Zn-doped InAlP2 (P-4m2, 3.12% of In sites substituted, 3.4×10²⁰ cm⁻³), chemically ordered alloy, ordered neutral dopants, lattice constants fixed at pristine r2SCAN values, dopant site symmetry -42m; r2SCAN (remark: not checked against measurements); average bond length around Zn 2.401 Å; magnitude of the Zn off-centring from the lattice site 0.00 Å; mean nearest-neighbour distance at the substitution site in the pristine host 2.538 Å